Relaxed structures from a DFT study of N on O's site in amorphous InGaZnO4 (cooled at 270 K/ps)

They can include metastable forms and reference structures, such as a clean host or a free molecule. Learned potentials proposed many of the starting structures, and made any amorphous part.

A periodic cell (Ga24In24NO95Zn24, charge +1), relaxed in r2SCAN:
168
Lattice="12.8664 0 0 0 12.8664 0 0 0 12.8664" pbc="T T T"
Zn 2.35 5.705 0.114
O 0.516 6.312 0.069
O 11.405 11.652 0.211
O 6.598 6.856 0.461
O 9.641 6.665 0.677
Zn 9.73 10.628 0.695
O 11.649 4.285 0.884
Ga 3.193 8.938 0.863
O 4.183 10.707 0.944
Zn 9.037 2.935 1.022
Zn 10.792 0.461 1.13
Zn 8.071 8.058 1.144
O 8.24 11.741 1.145
O 5.099 1.234 1.183
Zn 3.878 12.607 1.209
O 12.568 1.416 1.433
In 3.572 2.734 1.441
Ga 0.251 3.265 1.406
O 5.236 4.104 1.413
O 2.013 4.211 1.422
In 0.06 10.048 1.475
O 2.359 0.948 1.733
O 7.83 1.579 1.697
Ga 10.57 5.536 1.804
Zn 5.187 6.447 1.929
O 1.681 8.764 1.997
O 4.385 8.356 2.226
O 10.931 9.873 2.197
Zn 6.21 2.328 2.315
O 9.207 4.38 2.367
Zn 8.023 12.687 2.836
O 10.21 0.158 2.961
O 8.225 8.487 3.02
In 4.966 10.255 3.003
O 0.401 11.621 2.987
In 0.798 0.913 3.226
O 3.733 5.856 3.177
O 11.101 6.666 3.159
Ga 2.192 4.644 3.285
O 0.537 3.329 3.38
O 6.603 6.239 3.418
Zn 11.332 11.522 3.369
O 6.069 11.941 3.382
Ga 7.854 4.831 3.514
In 2.68 7.793 3.624
O 3.462 3.234 3.699
O 1.236 6.15 3.682
In 10.198 8.599 3.65
O 6.606 3.442 3.785
Zn 4.977 4.648 4.1
O 3.206 10.208 4.248
Ga 6.97 7.902 4.259
Ga 12.484 6.606 4.393
Zn 1.683 11.266 4.521
O 5.705 9.138 4.64
O 8.059 0.624 4.661
O 2.181 0.471 4.795
In 10.109 1.174 4.826
O 12.266 1.215 4.824
O 10.639 10.524 4.829
O 0.033 8.365 4.859
Zn 3.561 1.841 5.111
Ga 12.442 3.285 5.066
Zn 7.133 2.293 5.244
O 10.545 3.176 5.179
O 8.349 5.024 5.242
In 6.279 12.202 5.434
O 12.293 5.174 5.608
O 5.471 1.294 5.68
O 3.015 7.775 5.669
O 10.462 8.051 5.659
O 5.518 4.919 5.975
O 7.559 7.571 6.004
Ga 11.704 9.56 6.041
In 4.111 9.503 6.126
O 7.691 10.885 6.147
O 0.421 11.418 6.094
Zn 9.482 11.379 6.189
In 0.763 0.655 6.428
O 0.905 2.778 6.365
Zn 1.311 7.898 6.42
Ga 9.435 4.061 6.459
Ga 7.04 5.843 6.532
O 8.179 2.724 6.844
O 4.781 11.487 6.818
O 9.901 0.381 6.862
O 3.59 2.654 6.947
Ga 9.41 7.354 6.948
Ga 4.514 4.331 7.367
O 0.076 9.162 7.369
Ga 12.236 5.392 7.458
O 8.671 5.672 7.513
In 7.262 9.498 7.546
O 10.754 10.648 7.514
O 5.374 8.838 7.707
In 5.329 1.526 7.773
O 0.696 6.686 7.802
O 2.722 9.984 7.804
Ga 1.031 10.776 7.769
Ga 8.668 1.315 7.948
Ga 1.934 3.295 7.861
O 10.748 4.056 7.859
O 2.93 4.883 8.015
O 10.959 6.715 8.046
O 1.967 12.534 8.066
Zn 11.153 12.449 8.221
O 7.098 0.424 8.257
O 12.381 1.156 8.334
O 5.99 6.121 8.297
O 8.893 8.495 8.265
Ga 3.738 11.632 8.393
O 0.342 4.188 8.604
O 5.532 3.438 8.667
Ga 11.832 2.903 8.842
Ga 5.173 7.655 9.037
In 12.198 8.117 9.01
O 4.555 0.31 9.217
Zn 9.706 10.201 9.173
In 1.965 6.104 9.353
O 2.129 2.302 9.517
Ga 6.455 4.804 9.508
In 9.627 5.725 9.469
O 7.717 10.417 9.544
Zn 1.139 0.59 9.557
O 9.475 1.708 9.55
O 3.471 7.494 9.61
O 0.682 10.513 9.613
Zn 6.712 12.044 9.712
O 8.15 4.314 9.805
In 2.462 9.329 10.014
O 4.036 10.686 10.021
O 10.671 11.954 10.062
O 0.891 7.712 10.332
O 10.962 9.185 10.29
O 11.59 3.027 10.664
O 5.908 8.167 10.685
O 11.248 6.115 10.797
Zn 7.743 8.874 10.838
Zn 8.432 2.735 10.858
O 8.627 7.023 10.858
In 10.924 0.98 10.979
O 0.096 0.176 11.132
Ga 2.262 3.177 11.12
O 1.827 4.948 11.091
O 5.594 5.28 11.101
In 4.694 1.038 11.17
In 12.187 10.86 11.209
O 6.645 1.946 11.469
O 6.052 12.213 11.567
In 12.458 4.708 11.72
Zn 4.333 11.116 11.844
Ga 5.34 6.957 11.932
In 10.406 7.838 11.893
O 3.881 2.854 11.976
O 3.155 12.841 12.112
Ga 0.729 7.942 12.184
N 2.061 9.414 12.214
O 0.973 2.736 12.41
In 5.967 3.704 12.427
Zn 8.197 5.852 12.37
O 8.1 3.965 12.52
O 9.647 1.376 12.601
O 8.804 9.182 12.567
O 1.242 10.618 12.59
O 12.096 8.895 12.65
In 1.205 0.6 12.809
O 3.721 7.079 12.838
In 7.427 0.371 12.861

A periodic cell (Ga24In24NO95Zn24, charge +1), relaxed in HSE06:
168
Lattice="12.8664 0 0 0 12.8664 0 0 0 12.8664" pbc="T T T"
O 0.534 6.295 0.04
Zn 2.362 5.694 0.093
O 11.431 11.619 0.218
O 6.604 6.857 0.457
O 9.645 6.655 0.671
Zn 9.744 10.608 0.696
O 11.66 4.298 0.887
Ga 3.178 8.95 0.872
Zn 9.021 2.931 1.013
O 4.167 10.707 0.954
Zn 10.803 0.438 1.126
O 8.272 11.755 1.131
O 5.065 1.23 1.216
Zn 8.091 8.041 1.152
Zn 3.844 12.611 1.208
O 12.571 1.437 1.424
In 3.57 2.729 1.448
Ga 0.252 3.281 1.42
O 5.241 4.068 1.403
O 2.021 4.201 1.424
In 0.056 10.047 1.459
O 2.331 0.966 1.723
O 7.818 1.569 1.681
Ga 10.563 5.53 1.803
Zn 5.191 6.478 1.927
O 1.681 8.784 2.018
O 4.369 8.371 2.232
O 10.949 9.854 2.212
Zn 6.212 2.341 2.302
O 9.2 4.38 2.365
Zn 8.027 12.682 2.834
O 10.233 0.155 2.971
O 8.249 8.463 3.033
In 4.958 10.256 3.017
O 0.405 11.626 2.975
In 0.78 0.912 3.215
O 3.74 5.857 3.167
O 11.102 6.651 3.159
Ga 2.205 4.642 3.278
O 0.537 3.336 3.382
O 6.61 6.236 3.418
Zn 11.342 11.504 3.378
O 6.092 11.91 3.401
Ga 7.858 4.826 3.526
In 2.69 7.775 3.607
O 3.468 3.243 3.699
O 1.25 6.144 3.686
In 10.215 8.582 3.655
O 6.615 3.438 3.79
Zn 4.99 4.656 4.096
Ga 6.98 7.897 4.265
O 3.24 10.268 4.272
Ga 12.49 6.58 4.379
Zn 1.692 11.294 4.515
O 5.705 9.124 4.63
O 8.074 0.62 4.66
O 2.17 0.498 4.778
In 10.116 1.174 4.824
O 12.271 1.22 4.821
O 10.639 10.514 4.836
O 12.851 8.333 4.875
Zn 3.561 1.851 5.114
Ga 12.447 3.278 5.066
Zn 7.135 2.275 5.245
O 10.55 3.165 5.181
O 8.355 5.02 5.25
In 6.269 12.195 5.439
O 12.297 5.165 5.606
O 2.996 7.82 5.639
O 5.476 1.279 5.705
O 10.418 8.06 5.669
O 5.516 4.928 5.979
O 7.551 7.558 6.008
In 4.117 9.513 6.126
Ga 11.661 9.532 6.06
O 0.441 11.447 6.105
O 7.672 10.906 6.192
Zn 9.472 11.376 6.18
In 0.772 0.659 6.42
O 0.908 2.77 6.368
Zn 1.292 7.908 6.402
Ga 9.44 4.053 6.459
Ga 7.042 5.836 6.534
O 8.188 2.721 6.842
O 4.787 11.484 6.837
O 9.891 0.38 6.858
O 3.598 2.662 6.95
Ga 9.385 7.353 6.96
Ga 4.517 4.333 7.368
O 0.063 9.18 7.364
Ga 12.231 5.404 7.451
O 8.67 5.67 7.519
O 10.734 10.646 7.515
In 7.254 9.513 7.572
O 5.38 8.832 7.701
In 5.324 1.526 7.788
O 10.753 4.06 7.85
O 0.692 6.696 7.792
O 2.723 9.987 7.803
Ga 1.04 10.781 7.765
Ga 8.665 1.315 7.947
Ga 1.937 3.304 7.853
O 2.934 4.888 8.011
O 10.956 6.723 8.059
O 1.97 12.536 8.072
Zn 11.14 12.453 8.216
O 7.092 0.449 8.287
O 12.377 1.162 8.323
O 5.978 6.118 8.301
O 8.872 8.497 8.268
Ga 3.731 11.637 8.4
O 0.343 4.2 8.58
O 5.543 3.443 8.655
Ga 11.85 2.913 8.826
Ga 5.162 7.654 9.031
In 12.202 8.13 8.999
O 4.542 0.325 9.228
Zn 9.713 10.193 9.181
In 1.964 6.117 9.332
Zn 1.128 0.604 9.549
O 2.113 2.317 9.507
Ga 6.453 4.808 9.506
In 9.629 5.73 9.471
O 9.46 1.699 9.556
O 3.457 7.51 9.595
O 7.723 10.416 9.558
O 0.683 10.512 9.61
Zn 6.73 12.049 9.727
O 8.148 4.333 9.813
In 2.453 9.335 10.02
O 4.012 10.694 10.029
O 10.693 11.965 10.068
O 0.879 7.71 10.314
O 10.978 9.183 10.293
O 11.608 3.02 10.645
O 5.904 8.148 10.679
Zn 8.411 2.737 10.844
O 11.229 6.086 10.816
Zn 7.739 8.862 10.848
O 8.64 7.022 10.857
In 10.924 0.994 10.965
O 0.096 0.192 11.143
Ga 2.271 3.192 11.101
O 1.842 4.957 11.059
O 5.604 5.27 11.106
In 4.693 1.029 11.181
In 12.197 10.87 11.205
O 6.637 1.935 11.488
O 6.054 12.22 11.578
In 12.46 4.699 11.719
Ga 5.347 6.947 11.934
In 10.409 7.828 11.888
Zn 4.326 11.125 11.851
O 3.881 2.844 11.959
O 3.143 12.854 12.117
Ga 0.718 7.927 12.166
N 2.048 9.391 12.215
O 0.974 2.775 12.395
In 5.96 3.694 12.42
Zn 8.202 5.846 12.366
O 8.084 3.958 12.515
O 9.667 1.36 12.599
O 8.816 9.166 12.571
O 1.243 10.572 12.576
O 12.093 8.866 12.657
In 1.202 0.66 12.796
In 7.444 0.364 12.857
O 3.744 7.061 12.857

A periodic cell (Ga24In24NO95Zn24, net moment 1 μB), relaxed in r2SCAN:
168
Lattice="12.8664 0 0 0 12.8664 0 0 0 12.8664" pbc="T T T"
O 0.578 6.309 0.024
Zn 2.39 5.629 0.088
O 3.946 6.738 0.106
O 6.708 6.86 0.423
Zn 9.683 10.709 0.626
O 9.737 6.699 0.652
O 11.687 4.308 0.879
Zn 8.971 3.002 1.041
Ga 3.295 8.969 0.986
Zn 10.681 0.571 1.137
Zn 8.109 8.079 1.119
O 5.09 1.19 1.169
O 3.952 10.752 1.238
O 8.188 11.734 1.218
Zn 3.827 12.617 1.219
In 3.561 2.706 1.398
Ga 0.26 3.256 1.41
O 5.248 4.057 1.399
O 2.01 4.188 1.436
O 12.494 1.432 1.475
In 0.208 10.043 1.512
O 2.311 0.997 1.742
O 7.84 1.589 1.724
Ga 10.627 5.562 1.795
Zn 5.161 6.381 1.854
O 1.73 8.701 2.002
O 11.012 9.944 2.074
Zn 6.19 2.326 2.281
O 4.462 8.325 2.274
O 9.24 4.433 2.363
Zn 7.943 12.679 2.879
O 10.198 0.172 2.957
O 8.274 8.492 2.998
O 0.422 11.617 3.032
O 11.179 6.722 3.117
In 4.939 10.293 3.09
In 0.812 0.915 3.242
O 3.743 5.82 3.195
Ga 2.205 4.618 3.296
Zn 11.343 11.555 3.311
O 0.545 3.319 3.387
O 6.615 6.246 3.371
Ga 7.855 4.841 3.488
O 6.058 11.96 3.49
In 10.259 8.65 3.57
O 3.476 3.203 3.704
O 1.258 6.132 3.718
In 2.732 7.744 3.675
O 6.623 3.434 3.759
Zn 4.99 4.617 4.082
Ga 6.994 7.9 4.219
O 3.186 10.139 4.33
Ga 12.508 6.639 4.413
Zn 1.687 11.237 4.561
O 8.066 0.626 4.686
O 5.736 9.127 4.667
O 2.19 0.433 4.816
In 10.11 1.18 4.812
O 12.269 1.195 4.824
O 10.679 10.495 4.755
O 0.132 8.391 4.862
Zn 3.583 1.802 5.102
O 10.561 3.178 5.145
Ga 12.454 3.287 5.058
Zn 7.139 2.303 5.239
O 8.358 4.986 5.216
In 6.311 12.209 5.536
O 12.291 5.177 5.593
O 10.555 8.015 5.579
O 5.493 1.298 5.704
O 3.087 7.708 5.719
O 5.544 4.913 5.948
O 7.61 7.551 5.96
Ga 11.78 9.576 6.013
O 7.723 10.838 6.132
Zn 9.511 11.344 6.126
O 0.403 11.367 6.119
In 4.151 9.47 6.168
O 0.926 2.774 6.333
In 0.754 0.636 6.419
Ga 9.47 4.046 6.449
Zn 1.373 7.887 6.45
Ga 7.093 5.82 6.498
O 9.91 0.351 6.82
O 8.215 2.71 6.834
O 3.598 2.598 6.942
Ga 9.498 7.323 6.871
O 4.77 11.479 6.879
Ga 4.537 4.269 7.309
Ga 12.275 5.351 7.445
O 0.096 9.12 7.399
O 10.794 10.619 7.426
O 8.751 5.652 7.463
In 7.327 9.43 7.522
In 5.334 1.484 7.804
Ga 1.95 3.257 7.837
O 10.797 4.014 7.83
O 0.747 6.638 7.794
O 5.417 8.835 7.762
O 2.719 9.924 7.768
Ga 1.025 10.743 7.814
Ga 8.684 1.285 7.923
O 2.958 4.839 7.948
O 11.015 6.684 8.012
Zn 11.18 12.439 8.145
O 1.941 12.5 8.053
O 7.12 0.348 8.168
O 8.987 8.449 8.199
O 12.391 1.158 8.26
O 6.146 6.084 8.261
Ga 3.708 11.665 8.447
O 5.602 3.42 8.59
O 0.368 4.159 8.612
Ga 11.838 2.871 8.867
Ga 5.286 7.551 9.014
In 12.243 8.047 9.032
Zn 9.788 10.156 9.117
O 4.519 0.332 9.248
In 1.986 5.98 9.34
In 9.678 5.746 9.448
Zn 1.128 0.61 9.521
O 9.454 1.62 9.55
O 2.128 2.287 9.491
Ga 6.561 4.73 9.458
O 3.57 7.318 9.527
O 7.801 10.348 9.495
O 0.757 10.438 9.673
Zn 6.921 12.035 9.716
O 8.262 4.275 9.78
In 2.573 9.133 9.817
O 10.698 11.879 9.928
O 3.719 10.818 10.125
O 0.99 7.659 10.294
O 11.021 9.159 10.283
O 11.54 3 10.67
O 5.965 8.112 10.658
O 11.338 6.138 10.759
O 8.717 7.037 10.845
Zn 7.788 8.868 10.839
Zn 8.492 2.723 10.909
O 0.048 0.243 11.034
In 10.853 0.845 11.004
O 5.668 5.242 11.011
Ga 2.283 3.071 11.138
O 1.856 4.858 11.086
In 12.214 10.899 11.205
In 4.794 0.832 11.264
O 6.649 1.984 11.443
O 6.312 12.229 11.504
In 12.485 4.667 11.699
Ga 5.439 6.888 11.905
In 10.51 7.865 11.899
Zn 2.796 11.062 11.854
O 3.898 2.77 11.978
O 3.058 0.075 12.133
N 2.51 9.018 12.129
Ga 0.89 7.929 12.156
O 0.944 2.716 12.421
In 5.933 3.692 12.378
Zn 8.266 5.876 12.354
O 9.542 1.494 12.543
O 8.071 4.015 12.529
O 8.87 9.187 12.545
O 12.3 8.988 12.584
O 11.036 11.943 12.744
O 1.006 11.236 12.81
In 7.516 0.39 12.852
In 1.031 0.548 12.863

A periodic cell (Ga24In24NO95Zn24, net moment 1 μB), relaxed in HSE06:
168
Lattice="12.8664 0 0 0 12.8664 0 0 0 12.8664" pbc="T T T"
O 0.592 6.302 0.005
Zn 2.398 5.613 0.068
O 3.972 6.681 0.09
O 6.72 6.866 0.415
O 9.755 6.692 0.642
Zn 9.69 10.694 0.628
O 11.704 4.315 0.877
Zn 8.962 3.002 1.034
Ga 3.25 9.051 1.033
Zn 10.69 0.542 1.134
Zn 8.127 8.065 1.126
O 5.072 1.198 1.182
O 8.213 11.751 1.21
Zn 3.809 12.631 1.216
O 3.971 10.773 1.284
In 3.561 2.7 1.384
Ga 0.268 3.249 1.401
O 5.253 4.029 1.388
O 2.019 4.173 1.429
O 12.5 1.431 1.465
In 0.187 10.072 1.495
O 2.294 1.01 1.734
O 7.836 1.586 1.711
Ga 10.629 5.555 1.792
Zn 5.149 6.397 1.84
O 1.703 8.756 2.045
O 11.021 9.929 2.094
Zn 6.196 2.342 2.268
O 4.415 8.331 2.274
O 9.238 4.437 2.36
Zn 7.945 12.676 2.88
O 10.22 0.172 2.97
O 8.293 8.472 3.009
O 0.42 11.632 3.028
O 11.176 6.707 3.122
In 4.938 10.292 3.119
In 0.803 0.92 3.235
O 3.748 5.812 3.189
Ga 2.215 4.606 3.281
Zn 11.348 11.542 3.335
O 0.548 3.317 3.38
O 6.623 6.241 3.365
Ga 7.86 4.838 3.497
O 6.082 11.933 3.513
In 10.271 8.635 3.579
O 3.482 3.204 3.7
O 1.269 6.125 3.694
In 2.743 7.716 3.657
O 6.636 3.431 3.765
Zn 4.999 4.613 4.079
Ga 7.003 7.887 4.221
Ga 12.521 6.609 4.393
O 3.215 10.194 4.362
Zn 1.69 11.263 4.562
O 8.081 0.624 4.687
O 5.732 9.101 4.656
O 2.179 0.457 4.806
In 10.116 1.187 4.811
O 12.274 1.206 4.822
O 10.672 10.48 4.766
O 0.077 8.352 4.893
Zn 3.579 1.814 5.11
O 10.568 3.174 5.147
Ga 12.463 3.276 5.055
Zn 7.14 2.286 5.241
O 8.365 4.986 5.222
In 6.301 12.204 5.544
O 12.313 5.167 5.588
O 10.494 8.028 5.595
O 5.497 1.282 5.732
O 3.06 7.738 5.689
O 5.539 4.913 5.951
O 7.597 7.534 5.963
Ga 11.718 9.532 6.042
Zn 9.495 11.347 6.119
O 0.41 11.403 6.136
In 4.151 9.466 6.167
O 7.701 10.856 6.178
O 0.934 2.766 6.335
In 0.759 0.642 6.414
Ga 9.473 4.042 6.448
Zn 1.35 7.903 6.441
Ga 7.088 5.81 6.498
O 9.903 0.354 6.815
O 8.225 2.708 6.831
O 3.61 2.608 6.949
Ga 9.457 7.32 6.883
O 4.777 11.465 6.894
Ga 4.544 4.272 7.317
Ga 12.272 5.359 7.436
O 0.07 9.138 7.408
O 10.762 10.616 7.43
O 8.742 5.645 7.471
In 7.314 9.446 7.553
O 5.42 8.815 7.748
In 5.336 1.486 7.821
Ga 1.956 3.263 7.833
O 10.804 4.018 7.818
O 0.739 6.649 7.799
O 2.702 9.91 7.753
Ga 1.025 10.751 7.806
Ga 8.687 1.289 7.924
O 2.967 4.839 7.961
O 11.007 6.686 8.014
Zn 11.164 12.442 8.141
O 1.951 12.502 8.055
O 7.121 0.375 8.203
O 8.955 8.444 8.209
O 12.389 1.161 8.251
O 6.128 6.071 8.261
Ga 3.705 11.675 8.44
O 5.619 3.419 8.58
O 0.37 4.167 8.585
Ga 11.853 2.881 8.852
Ga 5.274 7.543 9.008
In 12.24 8.04 9.028
Zn 9.79 10.152 9.129
O 4.517 0.338 9.258
In 1.985 5.988 9.33
In 9.682 5.752 9.447
Zn 1.117 0.619 9.512
O 9.459 1.619 9.549
O 2.115 2.296 9.484
Ga 6.573 4.728 9.452
O 3.554 7.333 9.518
O 7.803 10.349 9.511
O 0.767 10.462 9.675
Zn 6.931 12.038 9.733
O 8.274 4.287 9.786
In 2.556 9.139 9.793
O 10.713 11.891 9.936
O 3.723 10.797 10.095
O 0.99 7.675 10.285
O 11.034 9.153 10.281
O 5.964 8.089 10.647
O 11.562 3.003 10.654
O 11.337 6.13 10.763
O 8.733 7.033 10.843
Zn 7.783 8.853 10.847
Zn 8.486 2.722 10.902
O 0.048 0.255 11.042
In 10.864 0.861 10.991
O 5.695 5.23 11.009
Ga 2.278 3.073 11.13
O 1.837 4.854 11.059
In 12.219 10.909 11.201
In 4.8 0.842 11.269
O 6.646 1.987 11.455
O 6.314 12.252 11.518
In 12.483 4.667 11.697
Zn 2.796 11.087 11.795
Ga 5.451 6.873 11.903
In 10.512 7.863 11.891
O 3.897 2.776 11.963
O 3.066 0.088 12.133
Ga 0.878 7.921 12.145
N 2.5 9.013 12.155
O 0.951 2.716 12.417
In 5.933 3.691 12.373
Zn 8.274 5.872 12.355
O 9.557 1.473 12.535
O 8.067 4.011 12.524
O 8.882 9.172 12.547
O 12.302 8.983 12.58
O 1.017 11.236 12.802
O 11.059 11.909 12.755
In 7.532 0.391 12.851
In 1.034 0.547 12.86

A periodic cell (Ga24In24NO95Zn24, charge -1), relaxed in r2SCAN:
168
Lattice="12.8664 0 0 0 12.8664 0 0 0 12.8664" pbc="T T T"
In 7.477 0.403 0.005
O 0.846 11.353 0.008
Zn 2.374 5.64 0.077
O 4.065 6.447 0.126
O 6.739 6.897 0.402
O 9.75 6.71 0.649
Zn 9.646 10.734 0.61
O 11.698 4.343 0.883
Zn 8.938 3.02 1.043
Ga 3.264 9.065 0.963
Zn 10.651 0.6 1.133
Zn 8.12 8.099 1.112
O 5.08 1.161 1.153
O 8.143 11.733 1.227
Zn 3.769 12.63 1.202
O 3.947 10.796 1.337
In 3.553 2.708 1.4
Ga 0.252 3.276 1.427
O 5.269 3.989 1.426
O 1.998 4.189 1.448
O 12.46 1.465 1.494
In 0.195 10.055 1.512
O 2.283 1.03 1.739
O 7.84 1.587 1.749
Ga 10.63 5.581 1.801
Zn 5.143 6.393 1.851
O 1.722 8.748 2.033
O 10.988 9.971 2.062
O 4.424 8.326 2.23
Zn 6.178 2.314 2.275
O 9.245 4.444 2.361
Zn 7.924 12.671 2.896
O 10.185 0.179 2.954
O 8.281 8.496 2.996
O 11.183 6.741 3.125
In 4.941 10.286 3.118
O 0.413 11.623 3.068
In 0.801 0.912 3.244
O 3.742 5.817 3.22
Ga 2.204 4.628 3.302
Zn 11.334 11.568 3.304
O 0.54 3.325 3.402
O 6.618 6.241 3.351
Ga 7.849 4.832 3.481
O 6.079 11.941 3.532
In 10.263 8.671 3.576
O 3.47 3.2 3.71
O 1.25 6.146 3.708
In 2.735 7.756 3.663
O 6.626 3.423 3.766
Zn 4.991 4.603 4.075
Ga 7.003 7.887 4.21
Ga 12.512 6.658 4.426
O 3.194 10.141 4.368
Zn 1.68 11.221 4.573
O 8.072 0.622 4.705
O 5.721 9.083 4.662
O 2.187 0.429 4.817
In 10.112 1.178 4.815
O 12.267 1.185 4.835
O 10.696 10.502 4.756
O 0.146 8.405 4.887
Zn 3.578 1.797 5.101
O 10.564 3.177 5.139
Ga 12.458 3.285 5.066
Zn 7.143 2.299 5.242
O 8.359 4.969 5.209
O 12.291 5.178 5.588
O 10.572 8.022 5.579
In 6.323 12.208 5.57
O 5.492 1.297 5.701
O 3.085 7.696 5.713
O 5.546 4.92 5.94
O 7.634 7.54 5.945
Ga 11.809 9.598 6.031
O 7.735 10.811 6.111
Zn 9.515 11.342 6.121
In 4.148 9.452 6.189
O 0.411 11.339 6.154
O 0.933 2.767 6.332
In 0.76 0.619 6.425
Ga 9.479 4.038 6.45
Ga 7.11 5.813 6.486
Zn 1.388 7.904 6.476
O 9.915 0.347 6.823
O 8.221 2.703 6.838
O 3.601 2.596 6.938
Ga 9.52 7.317 6.867
O 4.781 11.465 6.891
Ga 4.542 4.267 7.298
Ga 12.286 5.34 7.44
O 0.097 9.117 7.443
O 10.791 10.616 7.418
O 8.774 5.641 7.452
In 7.347 9.42 7.519
O 5.445 8.808 7.748
In 5.336 1.485 7.8
Ga 1.955 3.247 7.84
O 10.813 3.994 7.82
O 0.757 6.62 7.782
O 2.733 9.886 7.802
Ga 8.68 1.269 7.923
Ga 1.053 10.72 7.87
O 2.968 4.825 7.958
O 11.029 6.673 8.007
O 1.96 12.497 8.045
O 7.114 0.316 8.126
Zn 11.195 12.431 8.138
O 12.395 1.154 8.248
O 6.198 6.071 8.245
O 8.999 8.433 8.199
Ga 3.724 11.663 8.458
O 5.628 3.419 8.561
O 0.376 4.15 8.608
Ga 11.856 2.865 8.876
Ga 5.324 7.522 9
In 12.258 8.014 9.06
Zn 9.8 10.15 9.117
O 4.521 0.357 9.248
In 1.999 5.991 9.337
Ga 6.606 4.708 9.435
In 9.699 5.737 9.447
Zn 1.13 0.579 9.522
O 2.119 2.273 9.491
O 3.612 7.277 9.488
O 7.807 10.341 9.486
O 9.399 1.58 9.571
O 0.81 10.496 9.733
Zn 6.916 12.027 9.707
O 8.303 4.248 9.769
In 2.689 9.112 9.91
O 10.699 11.866 9.908
O 3.768 10.861 10.123
O 1.025 7.674 10.281
O 11.034 9.16 10.277
O 5.981 8.097 10.646
O 11.509 3.021 10.664
O 11.364 6.157 10.737
O 8.744 7.034 10.839
Zn 7.8 8.856 10.834
Zn 8.473 2.718 10.941
O 0.011 0.291 11.016
In 10.808 0.828 11.008
O 5.716 5.235 10.97
Ga 2.265 3.069 11.134
O 1.839 4.852 11.066
In 12.209 10.917 11.223
In 4.763 0.791 11.28
O 6.614 1.987 11.458
O 6.32 12.227 11.495
In 12.494 4.687 11.698
Zn 2.654 11.03 11.845
Ga 5.451 6.872 11.896
In 10.541 7.876 11.905
O 3.872 2.756 11.983
O 3.004 0.048 12.127
N 2.562 9.036 12.12
Ga 0.971 7.996 12.157
O 0.918 2.745 12.42
In 5.888 3.71 12.367
Zn 8.268 5.889 12.353
O 9.502 1.544 12.54
O 8.031 4.035 12.539
O 8.881 9.194 12.53
O 12.306 8.997 12.579
O 10.919 12.011 12.682
In 0.983 0.592 12.857
O 0.594 6.353 12.863
